| crystal | space group | system | method | remark | result |
|---|---|---|---|---|---|
| TaZr2TiSi8 | Amm2 | - | PET-OMAD-S (machine-learned potential) | - | shear modulus (Hill average) 91.76 GPa; Young's modulus (Hill average) 225.3 GPa; Poisson's ratio (Hill average) 0.227; longitudinal speed of sound in a polycrystal 6.713 km/s; transverse speed of sound in a polycrystal 3.988 km/s; elastic Debye temperature 530.1 K |
| TiMoC | R3m, #160 | - | SevenNet-0 (machine-learned potential) | without LO-TO splitting | highest zone-center phonon 562 cm-1 |
| HfZrO4 | P21212 | - | SevenNet-0 (machine-learned potential) | - | energy relative to the P4/nbm structure -46.31 meV/atom |
| PbSrRu2O6 | Amm2, #38 | - | PBEsol | - | formation energy -1.47 eV/atom |
| InCuNiSn | F-43m, #216 | - | PBEsol | - | volume 17.0 Å³/atom |
| SiH | P-3m1, #164 | (0001) in-plane biaxial strain of -3% | rev-vdW-DF2 | - | lowest optical phonon at the zone centre (negative if imaginary) 406.6 cm⁻¹ |
| Cd2PCl | R-3m, #166 | - | AM05 | - | volume 21.9 Å³/atom |
| Ti2TaC2Si | P63mc, #186 | (0001) in-plane biaxial strain of +2.25% | PBE | - | lattice constant a 3.162 Å; lattice constant c 17.50 Å; density 7.203 g/cm³; mean distance to the nearest neighbour 2.249 Å; shortest distance from Ti to its first shell of neighbours 2.127 Å; longest distance from Ti to its first shell of neighbours 2.223 Å |
| ordered Ba0.5Sr0.5RuO3 | Amm2, #38 | (010) in-plane biaxial strain of -0.5% | PBEsol | - | density of states within about 0.2 eV of the Fermi level 0.592 states/eV per atom; energy relative to the unstrained cell 0.854 meV/atom; mean in-plane stress, positive in tension -1.946 GPa |
| omega-phase titanium | - | +0.5% uniaxial strain parallel to [11-20] | PET-OMAD-S (machine-learned potential) | without LO-TO splitting | highest zone-center phonon 205 cm-1 |
| MnCoCl2Br2 | C2/m, #12 | - | r²SCAN0 | not the ground state | magnetic moment 1.33 μB/atom |
| MnMoGa2 | P21/m, #11 | - | MACE-MPA-0 (machine-learned potential) | - | lowest optical phonon at the zone centre (negative if imaginary) 95.12 cm⁻¹ |